According to r2SCAN+rVV10 and r2SCAN, ordered W0.75Mo0.25S2 (space group #187) has an average LO phonon energy of 47 meV.
At the r2SCAN+rVV10 and r2SCAN level, BaAg2SiSe3S (space group #1) shows an average LO phonon energy of 19 meV.
At the r2SCAN+rVV10 and r2SCAN level, BaMg5Sb4 (space group P-3m1) shows an average LO phonon energy of 23 meV.
According to r²SCAN, La2(SO4)3 (space group #15) has an average LO phonon energy of 52 meV.
At the r²SCAN level, β-BeO shows an average LO phonon energy of 135 meV.
At the r2SCAN+rVV10 and r2SCAN level, Ba2HoInSe5 (space group #36) shows an average LO phonon energy of 21 meV.
According to r2SCAN+rVV10 and r2SCAN, Zn5Te4S (space group Imm2) has an average LO phonon energy of 29 meV.
According to r²SCAN, Hf2Pt2GaSb (space group #122) has an average LO phonon energy of 23 meV.
According to r²SCAN, Na4NpO4(OH)3·2H2O (space group P-1) has an average LO phonon energy of 57 meV.
According to r2SCAN+rVV10 and r2SCAN, HgIn2Se4 (space group I-4) has an average LO phonon energy of 19 meV.
According to r2SCAN+rVV10 and r2SCAN, Ba2ZnP2 (space group Ibam) has an average LO phonon energy of 30 meV.
At the r²SCAN level, NaNbS2 (space group #194) shows an average LO phonon energy of 28 meV.